Computed values

With r2SCAN+rVV10, we obtain for the band of the bend of OH bonded to two Hf (the highest in wavenumber of 3 such; 4 modes per cell) on hydroxylated monoclinic HfO2(001) slab carrying 7.6 bridging OH groups per square nanometer (A_cell = 1.1 nm²) (remark: such values missed their lab check in r2SCAN+rVV10) a harmonic wave number of the lowest-energy mode in the band of 1108 1/cm and a harmonic vibrational frequency of the band's highest mode of 1112 1/cm.